Calculated properties

r2SCAN+rVV10 shifted to the HSE06 gap run on InIrBr6 (C2, #5) finished: refractive index at 589 nm (nearly perpendicular to the ab plane) = 2.18, refractive index at 589 nm (at 4° from a) = 2.30, refractive index at 589 nm (along b) = 2.30